Computed values

compound; space group; system; method; result
CuSiO3 (copper metasilicate); Pmma, No. 51; O 1s core level; DFT-HSE06; binding energy from the valence band top 528.39 eV
BaZr(BO3)2 (barium zirconium borate); R-3, No. 148; B 1s core level, reference: ZrB2, in space group 191; DFT-r2SCAN; "binding energy from the valence band top 189.01 eV; binding energy shift 1.11 eV; initial state part of the shift -1.71 eV; screening part of the shift 2.82 eV"
Ba4ZrTi3O12; I4mm, No. 107; Ba 3d core level, reference: barium, in space group 229; DFT-r2SCAN; "binding energy from the valence band top 777.55 eV; binding energy shift -2.95 eV; initial state part of the shift -4.70 eV; screening part of the shift 1.75 eV"
GaAl3Sb4; P-43m; Sb 3d5/2 core level; DFT-HSE06; binding energy from the valence band top 524.66 eV
vanadium dioxide(M2); -; V 2p3/2 core level; r2SCAN+U; binding energy from the valence band top 515.72 eV
Sr5Nb4O15; P-3c1; O 1s core level; DFT-HSE06; binding energy from the valence band top 526.23 eV
GaAl3P4; P-43m; Ga 2p3/2 core level; DFT-HSE06; binding energy from the valence band top 1113.21 eV
GaAlN2; Pmc21, No. 26; Al 2p core level, reference: aluminium, in space group 225; DFT-r2SCAN; "binding energy from the valence band top 71.46 eV; binding energy shift -1.24 eV; initial state part of the shift -3.01 eV; screening part of the shift 1.77 eV"
GaAlP2; R3m; Ga 2p3/2 core level; DFT-HSE06; binding energy from the valence band top 1113.27 eV
CuSc5Se8; F-43m; Se 3d5/2 core level; DFT-HSE06; binding energy from the valence band top 52.36 eV
HfTe3O8; Ia-3, No. 206; Te 3d core level, reference: NiTe2, in space group 164; DFT-r2SCAN; "binding energy from the valence band top 574.57 eV; binding energy shift 1.95 eV; initial state part of the shift -0.17 eV; screening part of the shift 2.12 eV"
A-site-ordered perovskite SrCu3Sn4O12; -; Cu 2p3/2 core level; DFT-HSE06; binding energy from the valence band top 929.61 eV
Zn(H2PO2)2; Pmma; Zn 2p core level, reference: zinc, in space group 194; DFT-r2SCAN; "binding energy from the valence band top 1019.67 eV; binding energy shift -2.13 eV; initial state part of the shift -4.94 eV; screening part of the shift 2.80 eV"
gadolinium aluminate perovskite; -; Al 2p core level, reference: aluminium, in space group 225; DFT-r2SCAN; "binding energy from the valence band top 71.61 eV; binding energy shift -1.09 eV; initial state part of the shift -3.21 eV; screening part of the shift 2.12 eV"
hexagonal GST124; -; Te 3d5/2 core level; DFT-HSE06; binding energy from the valence band top 569.49 eV
SrSnO3 (strontium stannate); Imma, No. 74; Sn 3d5/2 core level; DFT-HSE06; binding energy from the valence band top 480.83 eV
hexagonal antiperovskite Ba3BiN; -; N 1s core level; DFT-HSE06; binding energy from the valence band top 393.75 eV
C9H15GdO12; Cc, No. 9; C 1s core level, reference: graphite, in space group 194; DFT-r2SCAN; "binding energy from the valence band top 283.93 eV; binding energy shift -0.47 eV; initial state part of the shift -1.48 eV; screening part of the shift 1.01 eV"
eskolaite (chromia); -; Cr 2p3/2 core level; r2SCAN+U; binding energy from the valence band top 576.90 eV
Ge4Se3S; P-1, No. 2; Ge 3d core level, reference: germanium, in space group 227; DFT-r2SCAN; "binding energy from the valence band top 29.83 eV; binding energy shift 0.47 eV; initial state part of the shift 0.07 eV; screening part of the shift 0.40 eV"
BiSb3Te6; R-3m, No. 166; Te 3d core level, reference: NiTe2, in space group 164; DFT-r2SCAN; "binding energy from the valence band top 572.43 eV; binding energy shift -0.19 eV; initial state part of the shift -0.45 eV; screening part of the shift 0.26 eV"
InGaN2; Pmc21, No. 26; In 3d core level, reference: indium, in space group 139; DFT-r2SCAN; "binding energy from the valence band top 443.12 eV; binding energy shift -0.78 eV; initial state part of the shift -1.91 eV; screening part of the shift 1.13 eV"
Al4Sb3As; P-43m, No. 215; As 3d core level, reference: arsenic, in space group 166; DFT-r2SCAN; "binding energy from the valence band top 40.44 eV; binding energy shift -1.26 eV; initial state part of the shift -1.68 eV; screening part of the shift 0.41 eV"
BaAgSeF; P4/nmm, No. 129; Ag 3d core level, reference: silver, in space group 225; DFT-r2SCAN; "binding energy from the valence band top 367.81 eV; binding energy shift -0.49 eV; initial state part of the shift -1.47 eV; screening part of the shift 0.98 eV"